| compound | symmetry | theory | average volume per atom [Å³ per atom] |
|---|---|---|---|
| Sc2Fe2Ge3 | Cmcm | PBEsol | 15.6 |
| Al3BiTe2 | I4/mmm | AM05 | 24.6 |